Simulation summary

* AlMe3 adsorbed on α-quartz SiO2(10-10) with 7.6 vicinal silanols per nm², 0.76 intact molecules per nm²: HSE06-D3//r2SCAN+rVV10 (remark: the same calculation in r2SCAN+rVV10 missed its lab check; counts from the monomer, though the vapour can be largely dimers) energy of adsorption, negative when adsorption is favorable -1.15 eV